First-principles data

interphase-boundary diffusion of F along coincidence-matched Rh(111)/β-Si3N4(0001), matched at 25:3 surface cells, rotated by 30°, Si3N4 strained by 2% and 2%; PBEsol (remark: the same calculation in r2SCAN missed its lab check; an idealized interface); relative energy of substitutional F, referenced to the most stable F state there 0.01 eV; energy difference between the substitutional F–vacancy pair on Rh sites and the most stable state of F there 0.18 eV
grain-boundary diffusion of F along the (10-11)[1-210] symmetric tilt boundary of hcp Ru; PBEsol (remark: the same calculation in r2SCAN missed its lab check); relative energy of substitutional F, referenced to the most stable F state there 0.00 eV; energy difference between the substitutional F–vacancy pair on Ru sites and the most stable state of F there 0.78 eV; energy difference between interstitial F and the most stable state of F there 0.75 eV
diffusion of F along the Σ9 (221)[1-10] symmetric tilt grain boundary of fcc Ir; r2SCAN (remark: this method missed its lab check); relative energy of substitutional F, referenced to the most stable F state there 0.00 eV; energy difference between the substitutional F–vacancy pair on Ir sites and the most stable state of F there 1.09 eV; energy difference between interstitial F and the most stable state of F there 1.23 eV